monoclinic barium strontium titanium oxide Ba2SrTi3O9 (Pm, No. 6)
functional: r²SCAN
CBM effective mass: 0.74 m₀

orthorhombic GeSi2N4 (Imma, No. 74), biaxially strained by +0.8% in the (001) plane
functional: GFN1-xTB (tight binding)
CBM effective mass: 0.35 m₀

cubic perovskite CsGeBr3
functional: PBEsol+D3
remark: doubtful: the gap is so narrow that the bands may be inverted
CBM effective mass: 0.06 m₀

monoclinic magnesium cadmium zinc oxide Mg2CdZnO4 (Pm, No. 6), shear strain of +2.25% between the [001] and [010] directions
functional: r²SCAN
CBM effective mass: 0.26 m₀

orthorhombic yttrium scandium indium nitride YSc2In2N5 (Immm, No. 71), biaxially strained by +1% in the (100) plane
functional: PBEsol
remark: doubtful
CBM effective mass: 0.40 m₀

monoclinic Mg3Zn3SSe5 (Cm, No. 8), biaxially strained by +0.75% in the (001) plane
functional: r²SCAN
CBM effective mass: 0.17 m₀

tetragonal ordered W0.5Mo0.5O3 (P4/mmm, No. 123)
functional: PBE
remark: doubtful: the gap is so narrow that the bands may be inverted
CBM effective mass: 0.22 m₀

W4Se7Te (Cm), +1.6% uniaxial strain along [010]
functional: GFN1-xTB (tight binding)
remark: doubtful
CBM effective mass: 0.63 m₀

monoclinic tantalum iridium oxide TaIrO4 (P21/c, No. 14)
functional: PBEsol
remark: doubtful: the gap is so narrow that the bands may be inverted
CBM effective mass: 0.98 m₀

GeSi3O8 (C2)
functional: LAK
CBM effective mass: 0.53 m₀

rhombohedral ordered Sn0.2Si0.8C (R3m, No. 160)
functional: GFN1-xTB (tight binding)
CBM effective mass: 0.66 m₀

cubic magnesium zinc gallium oxide MgZnGa4O8 (F-43m, No. 216)
functional: PBEsol
CBM effective mass: 0.26 m₀